DFT results

Formula & Symmetry & System & Functional & Remark & Result \\
\hline
Tl$_2$CO$_3$ (thallium carbonate) & C2/m & (010) biaxial strain, ε$_∥$ = +4.5%, ε$_⊥$ = 0 & SevenNet-0 (machine-learned potential) & doubtful: it relaxed to a cell whose proportions differ from the given one's by over 8% & strain energy 8.732 meV atom⁻¹; average in-plane stress (tensile positive) 1.412 GPa \\
GeSi3O8 & Immm & -4.5% uniaxial strain along [010], other dimensions held & PET-OMat-S (machine-learned potential) & - & strain energy 32.43 meV atom⁻¹; axial stress under uniaxial loading (tensile positive) -29.30 GPa \\
ordered Zr$_{0.5}$Ti$_{0.5}$Si & Pmn2$_1$ & +0.5% biaxial strain parallel to (001) & PET-OMat-S (machine-learned potential) & - & strain energy 0.738 meV atom⁻¹; average in-plane stress (tensile positive) 1.435 GPa \\
CoAu$_2$AgSn$_4$ & P2/m & -1% axial strain in the [010] direction & MACE-MPA-0 (machine-learned potential) & - & strain energy 0.377 meV atom⁻¹; axial stress under uniaxial loading (tensile positive) -0.547 GPa \\
WPt$_3$ & I4/mmm & -2.25% biaxial strain parallel to (001) & EAM (force field) & - & strain energy 5.725 meV atom⁻¹; average in-plane stress (tensile positive) -2.709 GPa \\
Na3As-type rubidium antimonide & - & -4.5% axial strain in the [1$\bar{1}$00] direction & DFT (PBEsol) & - & strain energy 5.427 meV atom⁻¹; axial stress under uniaxial loading (tensile positive) -0.844 GPa \\
LaBiFe$_2$O$_6$ & R3 & -0.8% biaxial strain parallel to (0001) & PET-OMat-S (machine-learned potential) & - & strain energy 1.604 meV atom⁻¹; average in-plane stress (tensile positive) -2.538 GPa \\
ZrPtS$_4$ & C2/m & +1.6% axial strain in the [001] direction & PET-OMAD-S+D3(BJ) (machine-learned potential) & - & strain energy 1.298 meV atom⁻¹; axial stress under uniaxial loading (tensile positive) 1.357 GPa \\
TaNO & C2/m & +0.8% axial strain in the [100] direction & DFT (PBEsol) & - & strain energy 0.628 meV atom⁻¹; axial stress under uniaxial loading (tensile positive) 2.017 GPa \\
Ti$_{2}$KCP & P4mm, tetragonal & -2.25% isotropic strain within the (110) plane & MACE-MPA-0 (machine-learned potential) & - & strain energy 7.379 meV atom⁻¹; average in-plane stress (tensile positive) -2.561 GPa \\
In2Ga2PAs2Sb & Pmm2 & +0.8% uniaxial strain along [001] & PET-OMat-S (machine-learned potential) & - & strain energy 0.270 meV atom⁻¹; axial stress under uniaxial loading (tensile positive) 0.409 GPa \\
In$_2$Ga$_3$AlN$_6$ & Cm & +0.75% biaxial strain parallel to (100) & GFN1-xTB (tight binding) & - & strain energy 0.854 meV atom⁻¹; average in-plane stress (tensile positive) 1.277 GPa \\
ZrSi$_2$O$_6$ & C2 & -1% axial strain in the [100] direction & PET-OMAD-S (machine-learned potential) & - & strain energy 0.248 meV atom⁻¹; axial stress under uniaxial loading (tensile positive) -0.500 GPa \\
ZnO & P4/mmm & -3% biaxial strain in the (001) plane & LDA+U & - & strain energy 52.81 meV atom⁻¹; average in-plane stress (tensile positive) -21.34 GPa \\
Sn$_6$SSe$_2$Te$_3$ & C2/m & (001) biaxial strain, ε$_∥$ = +2%, ε$_⊥$ = 0 & PET-OMAD-S (machine-learned potential) & - & strain energy 7.036 meV atom⁻¹; average in-plane stress (tensile positive) 1.902 GPa \\
wurtzite beryllium telluride & P6$_3$mc & -3.6% biaxial strain parallel to (0001) & DFT (PBE) & - & strain energy 28.19 meV atom⁻¹; average in-plane stress (tensile positive) -5.851 GPa \\
Al2 Ga1 In1 O6 & Cm & (010) plane strained biaxially by +1.5%, remaining dimensions unchanged & DFT (LDA) & - & strain energy 5.991 meV atom⁻¹; average in-plane stress (tensile positive) 5.844 GPa \\
α-ferrous sulfate & Cmcm & -2.4% axial strain in the [100] direction & MACE-MPA-0 (machine-learned potential) & - & strain energy 1.941 meV atom⁻¹; axial stress under uniaxial loading (tensile positive) -2.063 GPa \\
Hf$_3$Al$_3$C$_5$ & P6$_3$/mmc & (0001) biaxial strain, ε$_∥$ = +2%, ε$_⊥$ = 0 & CHGNet 0.3.0 (machine-learned potential) & - & strain energy 13.63 meV atom⁻¹; average in-plane stress (tensile positive) 8.860 GPa \\
W2MoO9 & Cmmm & +2% uniaxial strain along [010], other dimensions held & PET-MAD-S 1.6 (machine-learned potential) & - & strain energy 6.377 meV atom⁻¹; axial stress under uniaxial loading (tensile positive) 6.740 GPa \\
TiMoAl$_6$ & P4/mmm & +2% axial strain in the [001] direction & EAM (force field) & doubtful: it relaxed to a cell whose proportions differ from the given one's by over 8% & strain energy 0.711 meV atom⁻¹; axial stress under uniaxial loading (tensile positive) 0.637 GPa \\
Nb2C & P-3m1 & +2.4% biaxial strain in the (0001) plane, other dimensions held & MACE-MPA-0 (machine-learned potential) & - & strain energy 24.95 meV atom⁻¹; average in-plane stress (tensile positive) 10.90 GPa \\
CuSr$_{2}$SbO$_{6}$ & Fm$\bar{3}$m, cubic & +2% axial strain in the [001] direction & MACE-MPA-0 (machine-learned potential) & - & strain energy 1.407 meV atom⁻¹; axial stress under uniaxial loading (tensile positive) 1.557 GPa \\
wurtzite InN & P63mc & -2.25% biaxial strain in the (0001) plane & LAK & - & strain energy 15.32 meV atom⁻¹; average in-plane stress (tensile positive) -6.557 GPa \\
Ga$_3$PAs$_2$ & P3m1 & -2% axial strain in the [1$\bar{1}$00] direction & GFN1-xTB (tight binding) & - & strain energy 2.655 meV atom⁻¹; axial stress under uniaxial loading (tensile positive) -1.831 GPa \\
hafnium nickel tin half-Heusler & - & -3% axial strain in the [111] direction & DFT (PBE) & - & strain energy 10.44 meV atom⁻¹; axial stress under uniaxial loading (tensile positive) -5.847 GPa \\
NbMoGe$_2$Si$_2$ & Pm & -1.5% biaxial strain parallel to (001) & PET-OMat-S (machine-learned potential) & - & strain energy 7.102 meV atom⁻¹; average in-plane stress (tensile positive) -4.941 GPa \\
CdSnO$_3$ (cadmium metastannate) & C2/m & +1% biaxial strain parallel to (001) & DFT (LDA) & - & strain energy 1.431 meV atom⁻¹; average in-plane stress (tensile positive) 1.868 GPa \\
CaCu$_2$O$_2$ & I4$_1$/amd & shear strain of +0.75% between the [110] and [001] directions & DFT (PBE) & doubtful: the cell may not be fully relaxed & strain energy 0.033 meV atom⁻¹; shear stress 0.148 GPa \\
orthorhombic ordered Mg$_{0.5}$Cd$_{0.5}$S$_{0.25}$Se$_{0.25}$Te$_{0.5}$ & Pmm2 & +0.5% biaxial strain in the (001) plane & DFT (r2SCAN) & - & strain energy 0.174 meV atom⁻¹; average in-plane stress (tensile positive) 0.213 GPa \\
defect chalcopyrite CdAl2Te4 & I-4 & -2% uniaxial strain along [100] & MACE-MPA-0 (machine-learned potential) & - & strain energy 1.142 meV atom⁻¹; axial stress under uniaxial loading (tensile positive) -0.533 GPa \\
HfGeZrTiO$_8$ & I$\bar{4}$ & +2.4% biaxial strain parallel to (001) & DFT (r2SCAN) & - & strain energy 16.88 meV atom⁻¹; average in-plane stress (tensile positive) 10.87 GPa \\